{"compound": "Hf2ZrGa2", "space_group": "P4/mbm, No. 127", "method": "r²SCAN", "electrons per atom (filled shells, Ga 4p)": 2.5, "band centre from the Fermi level (filled shells, Ga 4p) [eV]": -2.29}
{"compound": "C6H6Br2", "space_group": "P3221, No. 154", "method": "HSE06", "calculated band gap [eV]": 2.96}